Simulation summary

Task: estimate the PBEsol result for CaLaAl2Si2 (C2/m).
Answer: density of states within about 0.4 eV of the Fermi level 0.456 states/eV per atom, shear modulus (Hill average) 50.37 GPa, Young's modulus (Hill average) 121.2 GPa, Poisson's ratio (Hill average) 0.203, longitudinal speed of sound in a polycrystal 6.087 km/s and transverse speed of sound in a polycrystal 3.717 km/s

Q: What does HSE06 give for a substitutional carbon impurity at the nitrogen site (site 1 of 4) in TiNbW4N6 (Pmm2) (1 in every 12 substituted)?
A: The density of states within about 0.4 eV of the Fermi level is 0.315 states/eV per atom.

Q: What does mBEEF give for Hf6ZnGa2 (P-62m)?
A: The density of states within about 0.4 eV of the Fermi level is 0.938 states/eV per atom.

Task: estimate the BEEF-vdW result for HfMoCN (P31m).
Answer: density of states within about 0.4 eV of the Fermi level 0.438 states/eV per atom